Simulation summary

r2SCAN+rVV10 run on NaAu3HfTe4 (P-43m, no. 215) finished: average atomic basin volume of sodium from Bader analysis = 10.2 Å^3, average atomic basin volume of gold from Bader analysis = 29.7 Å^3, average atomic basin volume of hafnium from Bader analysis = 15.4 Å^3, average atomic basin volume of tellurium from Bader analysis = 39.7 Å^3
r2SCAN run on La3PdSn3Ge2 (P-62m, no. 189) finished: average atomic basin volume of lanthanum from Bader analysis = 23.7 Å^3, average atomic basin volume of palladium from Bader analysis = 21.4 Å^3, average atomic basin volume of tin from Bader analysis = 27.3 Å^3, average atomic basin volume of germanium from Bader analysis = 27.9 Å^3
r2SCAN+rVV10 run on Ti(HPO4)2·H2O (P21/c) finished: average atomic basin volume of titanium from Bader analysis = 6.7 Å^3, average atomic basin volume of hydrogen from Bader analysis = 1.7 Å^3, average atomic basin volume of phosphorus from Bader analysis = 2.8 Å^3, average atomic basin volume of oxygen from Bader analysis = 15.3 Å^3
r2SCAN run on tetragonal BaC2 (I4/mmm) finished: average atomic basin volume of barium from Bader analysis = 27.5 Å^3, average atomic basin volume of carbon from Bader analysis = 21.0 Å^3
r2SCAN+rVV10 run on LaY2Te3 (P-3m1, no. 164) finished: average atomic basin volume of lanthanum from Bader analysis = 24.9 Å^3, average atomic basin volume of yttrium from Bader analysis = 17.3 Å^3, average atomic basin volume of tellurium from Bader analysis = 41.1 Å^3
r2SCAN run on ZrCuGa2 (P4/mmm, no. 123) finished: average atomic basin volume of zirconium from Bader analysis = 14.2 Å^3, average atomic basin volume of copper from Bader analysis = 15.2 Å^3, average atomic basin volume of gallium from Bader analysis = 17.3 Å^3
r2SCAN run on La14Co3Pt6 (P3m1) finished: average atomic basin volume of lanthanum from Bader analysis = 25.4 Å^3, average atomic basin volume of cobalt from Bader analysis = 26.1 Å^3, average atomic basin volume of platinum from Bader analysis = 34.1 Å^3
r2SCAN run on sodium selenate (Fddd, no. 70) finished: average atomic basin volume of sodium from Bader analysis = 8.8 Å^3, average atomic basin volume of selenium from Bader analysis = 8.2 Å^3, average atomic basin volume of oxygen from Bader analysis = 17.5 Å^3
r2SCAN run on MgZr2C (R3m, no. 160) finished: average atomic basin volume of magnesium from Bader analysis = 18.5 Å^3, average atomic basin volume of zirconium from Bader analysis = 19.3 Å^3, average atomic basin volume of carbon from Bader analysis = 16.0 Å^3
r2SCAN run on Rb3Li2F6 (Fmmm, no. 69) finished: average atomic basin volume of rubidium from Bader analysis = 24.1 Å^3, average atomic basin volume of lithium from Bader analysis = 3.1 Å^3, average atomic basin volume of fluorine from Bader analysis = 16.0 Å^3
r2SCAN+rVV10 run on LaIn3Bi2 (C2/c, no. 15) finished: average atomic basin volume of lanthanum from Bader analysis = 24.9 Å^3, average atomic basin volume of indium from Bader analysis = 26.9 Å^3, average atomic basin volume of bismuth from Bader analysis = 34.0 Å^3
r2SCAN run on Sr2(OH)2ICl (P3m1) finished: average atomic basin volume of strontium from Bader analysis = 18.7 Å^3, average atomic basin volume of oxygen from Bader analysis = 19.6 Å^3, average atomic basin volume of hydrogen from Bader analysis = 2.9 Å^3, average atomic basin volume of iodine from Bader analysis = 47.6 Å^3, average atomic basin volume of chlorine from Bader analysis = 34.4 Å^3
r2SCAN run on VNiIr2 (P4/mmm, no. 123) finished: average atomic basin volume of vanadium from Bader analysis = 8.5 Å^3, average atomic basin volume of nickel from Bader analysis = 10.2 Å^3, average atomic basin volume of iridium from Bader analysis = 16.5 Å^3
r2SCAN run on Sr2AgIn3 (Cm, no. 8) finished: average atomic basin volume of strontium from Bader analysis = 21.2 Å^3, average atomic basin volume of silver from Bader analysis = 30.1 Å^3, average atomic basin volume of indium from Bader analysis = 33.2 Å^3
r2SCAN run on Mg3AgGa12 (P4/mmm, no. 123) finished: average atomic basin volume of magnesium from Bader analysis = 6.3 Å^3, average atomic basin volume of silver from Bader analysis = 18.4 Å^3, average atomic basin volume of gallium from Bader analysis = 20.6 Å^3
r2SCAN run on Pd8AgSe2 (Cm, no. 8) finished: average atomic basin volume of palladium from Bader analysis = 16.1 Å^3, average atomic basin volume of silver from Bader analysis = 16.8 Å^3, average atomic basin volume of selenium from Bader analysis = 15.5 Å^3
r2SCAN run on UNH (R-3m) finished: average atomic basin volume of uranium from Bader analysis = 18.2 Å^3, average atomic basin volume of nitrogen from Bader analysis = 13.3 Å^3, average atomic basin volume of hydrogen from Bader analysis = 7.8 Å^3
r2SCAN+U run on layered lithium iron(III) oxide (R-3m, no. 166) finished: average atomic basin volume of lithium from Bader analysis = 3.0 Å^3, average atomic basin volume of iron from Bader analysis = 7.4 Å^3, average atomic basin volume of oxygen from Bader analysis = 13.1 Å^3
r2SCAN run on Rh2MoIn (P4/mmm, no. 123) finished: average atomic basin volume of rhodium from Bader analysis = 16.6 Å^3, average atomic basin volume of molybdenum from Bader analysis = 13.5 Å^3, average atomic basin volume of indium from Bader analysis = 15.1 Å^3
r2SCAN run on europium dicarbide (I4/mmm, no. 139) finished: average atomic basin volume of europium from Bader analysis = 18.3 Å^3, average atomic basin volume of carbon from Bader analysis = 15.9 Å^3
r2SCAN run on MnSi4P4 (P1, no. 1) finished: average atomic basin volume of manganese from Bader analysis = 11.6 Å^3, average atomic basin volume of silicon from Bader analysis = 11.2 Å^3, average atomic basin volume of phosphorus from Bader analysis = 22.7 Å^3
r2SCAN run on SrTaIr2Al (I-4m2) finished: average atomic basin volume of strontium from Bader analysis = 17.3 Å^3, average atomic basin volume of tantalum from Bader analysis = 16.0 Å^3, average atomic basin volume of iridium from Bader analysis = 30.1 Å^3, average atomic basin volume of aluminum from Bader analysis = 6.9 Å^3
r2SCAN run on MgMnSn4 (I4/mcm, no. 140) finished: average atomic basin volume of magnesium from Bader analysis = 6.8 Å^3, average atomic basin volume of manganese from Bader analysis = 15.9 Å^3, average atomic basin volume of tin from Bader analysis = 29.0 Å^3
r2SCAN run on Ca2YPd2 (P4/mbm, no. 127) finished: average atomic basin volume of calcium from Bader analysis = 15.0 Å^3, average atomic basin volume of yttrium from Bader analysis = 26.4 Å^3, average atomic basin volume of palladium from Bader analysis = 33.9 Å^3
r2SCAN run on Ba2GdO4 (I4/mmm) finished: average atomic basin volume of barium from Bader analysis = 25.4 Å^3, average atomic basin volume of gadolinium from Bader analysis = 13.2 Å^3, average atomic basin volume of oxygen from Bader analysis = 16.4 Å^3
r2SCAN+U run on RbPuO3 (Pm-3m) finished: average atomic basin volume of rubidium from Bader analysis = 21.8 Å^3, average atomic basin volume of plutonium from Bader analysis = 14.7 Å^3, average atomic basin volume of oxygen from Bader analysis = 14.3 Å^3
r2SCAN+rVV10 run on Ba4Ag4Si2Te9 (Pbam, no. 55) finished: average atomic basin volume of silver from Bader analysis = 20.9 Å^3, average atomic basin volume of barium from Bader analysis = 28.7 Å^3, average atomic basin volume of silicon from Bader analysis = 16.0 Å^3, average atomic basin volume of tellurium from Bader analysis = 41.3 Å^3
r2SCAN run on Nb6CoRu (Pm-3) finished: average atomic basin volume of niobium from Bader analysis = 15.9 Å^3, average atomic basin volume of cobalt from Bader analysis = 17.1 Å^3, average atomic basin volume of ruthenium from Bader analysis = 21.2 Å^3
r2SCAN run on Zr3Fe4As4 (Pm, no. 6) finished: average atomic basin volume of zirconium from Bader analysis = 14.3 Å^3, average atomic basin volume of iron from Bader analysis = 13.4 Å^3, average atomic basin volume of arsenic from Bader analysis = 22.4 Å^3
r2SCAN run on Tl2GaF8 (C2/m, no. 12) finished: average atomic basin volume of thallium from Bader analysis = 15.9 Å^3, average atomic basin volume of gallium from Bader analysis = 6.5 Å^3, average atomic basin volume of fluorine from Bader analysis = 13.6 Å^3
r2SCAN run on LaRhAl5 (P4/mmm, no. 123) finished: average atomic basin volume of lanthanum from Bader analysis = 21.6 Å^3, average atomic basin volume of rhodium from Bader analysis = 37.0 Å^3, average atomic basin volume of aluminum from Bader analysis = 15.3 Å^3
r2SCAN run on K2Rh2GeO6 (C2/m) finished: average atomic basin volume of potassium from Bader analysis = 17.6 Å^3, average atomic basin volume of rhodium from Bader analysis = 12.4 Å^3, average atomic basin volume of germanium from Bader analysis = 6.8 Å^3, average atomic basin volume of oxygen from Bader analysis = 12.6 Å^3